According to r2SCAN, a Ga atom (bonded to 4 O; 3.76 Å from the defect) at an O vacancy (charge 0; the missing O was bonded to 3 In; nearest metals In at 1.9 Å, In at 2.0 Å, In at 2.1 Å, Zn at 2.9 Å and Ga at 3.4 Å) in InGaZnO4 (amorphous, quench rate = 3 K/ps) (remark: such values missed their lab check; a learned potential made the glass) has a quadrupole coupling C_Q of ⁷¹Ga of -18.3 MHz and a field-gradient asymmetry η of 0.60.